O vacancy near the amorphous HfO$_2$/amorphous SiO$_2$ interface, 5.5 Å from interface 1 on the amorphous HfO$_2$ side by TASK (remark: one site in one model; the same calculation in HSE06 missed its lab check) => E$_t$ − E$_v$ (+1/0), a-HfO$_2$ 4.10 eV